DFT results

[r2SCAN+D3(BJ)] mercurous fluoride (space group I4/mmm), pressure: 1 GPa: lowest optical phonon at the zone centre (negative if imaginary) = 43.80 cm⁻¹
[SevenNet-l3i5 (machine-learned potential)] Ca3NiN2O (space group P4/mmm) (remark: not the ground state): lowest optical phonon at the zone centre (negative if imaginary) = 117.3 cm⁻¹
[MACE-MPA-0+D3(BJ) (machine-learned potential)] VHf2Pt2S10 (vanadium hafnium platinum sulfide) (space group P-3m1): lowest optical phonon at the zone centre (negative if imaginary) = -94.54 cm⁻¹
[r2SCAN+D3(BJ)] C14N2H6SeS (space group P1), pressure: 4.5 GPa: lowest optical phonon at the zone centre (negative if imaginary) = 64.02 cm⁻¹